{"compound": "monoclinic lead selenite", "space_group": "Pc", "method": "PBE", "magnetic moment [μB/atom]": 0.00}